Computed values

formula & system & functional & remark & result \\
\hline
Sc(Me-amd)3 adsorbed on Al/Sc-terminated Al3Sc(111) & Me-amd: N,N'-dimethylacetamidinate & rev-vdW-DF2 & this method missed its lab check on binding energies & Gibbs free energy change on adsorption (harmonic) at 300 °C and 10 Pa -0.39 eV; Gibbs free energy change on adsorption (harmonic) at 400 °C and 10 Pa -0.02 eV \\
octafluorocyclobutane adsorbed on bare Pd(111) & coverage 0.95 per nm², intact & r2SCAN+rVV10 & - & nearest nonbonded approach of adsorbate F to surface Pd 2.99 angstrom \\
β-gallium(III) oxide & Pd_Ga defect, charge -1, spin 1, on the Ga site with 6 O at a mean 2.00 Å, about Cs symmetry, nucleus: Ga with 6 O at 1.95 to 2.10 Å, 3.1 Å from the atom with the most spin, mean of 2 alike & HSE & the isotropic part lacks core polarization & gallium-69 contact hyperfine constant -9.57 MHz; Ga-69 dipolar hyperfine constant A_dip (A∥ = A_iso + 2A_dip) 0.35 MHz \\
bare (0001)-oriented cobalt surface & Cl atom (in ClMoO2; bonded to Mo) of the adsorbed product of the step MoO2Cl2 → MoO2Cl* + Cl*, coverage = 1.19/nm2 & RPBE ΔSCF on r2SCAN+rVV10 geometries & not checked against measurements; the product may have lower forms & ΔBE(Cl 2p3/2) vs. Cl bonded to Mo in MoO2Cl2(g) (adsorbate-free surface work function Φ added) -3.12 eV \\